NbTiN [P4/nmm]; HSE06 hybrid DFT (remark: without LO-TO splitting); maximum zone-center phonon frequency (no LO-TO splitting): 636 cm⁻¹